Simulation summary

the ligand-dissociation step Ru(cyclo[CH2CHCHCHCHCH])(C6H6)* ⟶ Ru(C6H6)* + cyclo[CH2CHCHCHCHCH]* at the Ru(0001) surface was studied in harmonic transition-state theory on r²SCAN+rVV10//rev-vdW-DF2 (remark: the same calculation in rev-vdW-DF2 missed its lab check on barriers; the barrier may be far too high, as the path may not begin at the reactant's lowest pose), where its log10 of the forward rate constant in s⁻¹ (200 °C) equals 1.7, its log10 of the forward rate constant in s⁻¹ (300 °C) equals 4.0, its log10 of the forward rate constant in s⁻¹ (400 °C) equals 5.5 and its log10 of the backward rate constant in s⁻¹ (300 °C, per site at unit coverages) equals -0.4.

the reaction MoCp2* + O* → Mo(cyclo[CCHCHCHCH])(Cp)* + OH* on Mo(321) was studied in harmonic transition-state theory on rev-vdW-DF2 (remark: this method missed its lab check on barriers; the barrier may be far too high, as the path may not begin at the reactant's lowest pose), where its log10 of the forward rate constant in s⁻¹ (200 °C, per site at unit coverages) equals -2.0, its log10 of the forward rate constant in s⁻¹ (300 °C, per site at unit coverages) equals 0.6, its log10 of the forward rate constant in s⁻¹ (400 °C, per site at unit coverages) equals 2.4 and its log10 of the backward rate constant in s⁻¹ (300 °C, per site at unit coverages) equals 2.1.